Formula, Space group, Method, Energy above the hull (EAH) [meV atom⁻¹], Cohesive energy Ec [eV/atom], Mass density [g/cm³], Formation energy per atom including spin-orbit coupling [eV/atom]
Ra3HgNb2O9, P-3m1, DFT (r2SCAN), 8, 5.63, 8.71, -2.737